DFT results

We ran SCAN on BiRuFe₂O₆ (R3) and found that its DOS within ~0.2 eV of EF is 0.453 states/eV per atom, its spin polarization around the Fermi energy is -99.72 % and its maximum local spin moment is 3.910 μB.

We ran GGA-PBE on Ta₂CGe (R3̄m) (on the lattice of Ta2CSi) and found that its DOS within ~0.2 eV of EF is 0.559 states/eV per atom and its mean Fermi velocity ⟨vF⟩ is 5.809 10⁵ m/s.

We ran GGA-PBEsol on WC-type molybdenum mononitride (P6̄m2) (+0.8% biaxial strain in the (0001) plane) and found that its DOS within ~0.2 eV of EF is 0.536 states/eV per atom, its mean Fermi velocity ⟨vF⟩ is 6.325 10⁵ m/s, its E_strained − E_unstrained is 2.638 meV atom⁻¹ and its average in-plane stress (tensile positive) is 5.144 GPa.

When LaHg₂ (P6/mmm) is calculated with GGA-PBE, the DOS within ~0.2 eV of EF is 0.760 states/eV per atom and the mean Fermi velocity ⟨vF⟩ is 5.089 10⁵ m/s.